First-principles data

Task: estimate the HSE06 result for Si-site vanadium neighboring H at an interstitial site in 4H-SiC (4H polytype, charge 0, spin 1, on the quasi-cubic site of Si, about Cs symmetry, nucleus: C with 3 Si at 1.84 Å and 1 V at 1.97 Å, 1.97 Å from the atom with the most spin, mean of 2 alike).
Answer: principal ¹³C hyperfine value (smallest in size) -8.00 MHz, principal ¹³C hyperfine value (middle in size) -11.9 MHz, principal ¹³C hyperfine value (largest in size) -13.1 MHz and core-polarization part of the isotropic ¹³C hyperfine coupling 1.72 MHz

Task: estimate the HSE06 result for B on C's site next to Mg on C's site in C (Fd-3m) (charge 0, spin 1/2, about Cs symmetry, nucleus: C with 4 C at 1.53 to 1.55 Å, 2.34 Å from the atom with the most spin, mean of 2 alike).
Answer: principal ¹³C hyperfine value (smallest in size) 22.6 MHz, principal ¹³C hyperfine value (middle in size) 22.8 MHz, principal ¹³C hyperfine value (largest in size) 38.6 MHz and core-polarization part of the isotropic ¹³C hyperfine coupling -5.04 MHz